DFT-HSE06 gives indium on the magnesium site (InMg) in tetragonal CaMg2Au2 (space group I4/mmm) (1 of 10 replaced) a density of states within about 0.4 eV of the Fermi level of 0.376 states/eV per atom.
DFT (LDA) predicts that RuRh5Al6 (space group Immm) has a density of states within about 0.4 eV of the Fermi level of 0.186 states/eV per atom.
DFT-HSE06 gives aluminum on the arsenic site (AlAs) in hexagonal Ti2CAs (space group P6_3/mmc) (12.5% Al doping) a density of states within about 0.4 eV of the Fermi level of 0.392 states/eV per atom.
DFT-r2SCAN gives magnesium on the zinc site (MgZn) in tetragonal PtAu2Zn (space group P4mm) (1 of 8 replaced) a density of states within about 0.4 eV of the Fermi level of 0.295 states/eV per atom.
DFT-HSE06 predicts that cubic LaCu7O12 (space group Im-3) (remark: doubtful: the cells may be in different spin or electronic states, so their differences needn't come from the stated change) has a density of states within about 0.4 eV of the Fermi level of 0.246 states/eV per atom.
HSEsol gives silicon on the carbon site (SiC) (site 1 of 4) in rhombohedral Ta5Ti2C7 (space group R-3m) (4.76% Si doping) a density of states within about 0.4 eV of the Fermi level of 0.237 states/eV per atom.
DFT-PBEsol gives neutral antisite vanadium on the cobalt sublattice (next to 12 Co) in cubic VCo7 (space group Fm-3m) (32-atom supercell) (remark: doubtful) a density of states within about 0.4 eV of the Fermi level of 1.180 states/eV per atom, a spin polarisation near the Fermi level of -35.28 %, a net spin moment of the cell of 28.82 μB and a largest spin moment on one atom of 1.784 μB.
optB88-vdW predicts that Ru2Zn11In (space group Pmma) (middle pair) has a density of states within about 0.4 eV of the Fermi level of 0.378 states/eV per atom.
mTASK gives neutral interstitial carbon (C_i) in trigonal TaNb2SiC4 (space group P3m1) (32-atom supercell) a density of states within about 0.4 eV of the Fermi level of 0.302 states/eV per atom.
BEEF-vdW gives arsenic on the cobalt site (As_Co) in cubic V3Co (space group Pm-3n) (1 of 8 replaced) (remark: doubtful: the average over energy may be far from the value at the Fermi level itself, and can even change the other way) a density of states within about 0.4 eV of the Fermi level of 1.119 states/eV per atom.
r2SCAN+SOC gives indium on the zinc site (InZn) (9-fold site) in hexagonal Pt2Zn3Sn2 (space group P6_3/mmc) (1 of 18 replaced) a density of states within about 0.4 eV of the Fermi level of 0.252 states/eV per atom.
r2SCAN+SOC predicts that a neutral missing nitrogen atom (VN) (site 2 of 4) in monoclinic ditungsten trinitride (W2N3) (space group Cm) (30-atom supercell) has a density of states within about 0.4 eV of the Fermi level of 0.190 states/eV per atom.
DFT-r2SCAN gives Re substituting for Ta (site 3 of 3) in TaSe2 (space group P-6m2) (1 in 12) a density of states within about 0.4 eV of the Fermi level of 0.584 states/eV per atom.
DFT-PBEsol predicts that nickel on the manganese site (NiMn) in tetragonal Cu2InMnSe4 (space group I-42m) (1 of 4 replaced) has a density of states within about 0.4 eV of the Fermi level of 0.435 states/eV per atom, a spin polarisation near the Fermi level of 29.20 %, a net spin moment of the cell of 12.88 μB and a largest spin moment on one atom of 3.837 μB.
SG4 predicts that MgSc2In (space group Fm-3m) has a density of states within about 0.4 eV of the Fermi level of 0.797 states/eV per atom.
DFT-PBEsol predicts that fluorine on the sulfur site (FS) in hexagonal dihafnium sulfide (Hf2S) (space group P6_3/mmc) (1 of 8 replaced) has a density of states within about 0.4 eV of the Fermi level of 0.535 states/eV per atom.
GAM gives neutral antisite silver on the zinc sublattice (AgZn) (site 1 of 2) in tetragonal Ag12Zn3Ga (space group P4/mmm) (32-atom supercell) a density of states within about 0.4 eV of the Fermi level of 0.270 states/eV per atom.
vdW-DF-C09 gives a neutral Ag vacancy (site 1 of 3) in MgAg3 (space group C2/m) (32-atom cell) a density of states within about 0.4 eV of the Fermi level of 0.264 states/eV per atom.
DFT-r2SCAN predicts that neutral antisite tungsten on the niobium sublattice (WNb) in tetragonal NbWGeSi3 (space group P4mm) (24-atom supercell) has a density of states within about 0.4 eV of the Fermi level of 0.230 states/eV per atom.
DFT-r2SCAN predicts that nickel on the cobalt site (NiCo) (14-fold site) in monoclinic Co5Al6 (space group C2/m) (1 of 15 replaced) has a density of states within about 0.4 eV of the Fermi level of 0.405 states/eV per atom.
DFT-r2SCAN gives Ni2Al5 (space group C2/c) a density of states within about 0.4 eV of the Fermi level of 0.280 states/eV per atom.
WC gives germanium on the antimony site (GeSb) in hexagonal Hf3Ti7Ga3Sb3 (space group P-62m) (1 of 6 replaced) a density of states within about 0.4 eV of the Fermi level of 0.760 states/eV per atom.
HISS predicts that a neutral missing magnesium atom (VMg) (next to 4 Ag and 4 Mg) in cubic Mg2LaAg (space group F-43m) (64-atom supercell) has a density of states within about 0.4 eV of the Fermi level of 0.534 states/eV per atom.
r2SCAN+D3(BJ) predicts that gold on the tantalum site (AuTa) (14-fold site) in tetragonal Ta2Se (space group P4/nmm) (1 of 16 replaced) has a density of states within about 0.4 eV of the Fermi level of 0.567 states/eV per atom.
DFT-HSE06 predicts that Yb3Pt4 (space group R-3) has a density of states within about 0.4 eV of the Fermi level of 1.425 states/eV per atom.
vdW-DF3-opt2 predicts that Sc4SbP2S (space group Cmmm) has a density of states within about 0.4 eV of the Fermi level of 0.300 states/eV per atom and an energy of mixing from Sc4Sb3S and Sc4P3S in the Cmmm structure of 52.35 meV/atom.
DFT-r2SCAN gives gallium on the mercury site (GaHg) in orthorhombic Cu2HgSnS2Te2 (space group Fmm2) (1 of 4 replaced) a density of states within about 0.4 eV of the Fermi level of 0.165 states/eV per atom.
DFT-HSE06 predicts that Ti8Al2C3NO2 (space group Cm) has a density of states within about 0.4 eV of the Fermi level of 0.215 states/eV per atom.
OFR2 predicts that Mg7Al (space group I4/mmm) (remark: doubtful) has a density of states within about 0.4 eV of the Fermi level of 0.446 states/eV per atom.
MS-B86bl predicts that a neutral missing cobalt atom (VCo) in cubic Nb3Co (space group Pm-3n) (32-atom supercell) has a density of states within about 0.4 eV of the Fermi level of 1.056 states/eV per atom.
r2SCAN+SOC gives tin on the niobium site (SnNb) (next to 9 Nb and 5 Ta) in monoclinic Ta2Nb5 (space group C2/m) (1 of 20 replaced) a density of states within about 0.4 eV of the Fermi level of 1.160 states/eV per atom.
DFT-r2SCAN predicts that tetragonal CdBi2 (space group I4_122) (remark: doubtful) has a density of states within about 0.4 eV of the Fermi level of 0.256 states/eV per atom.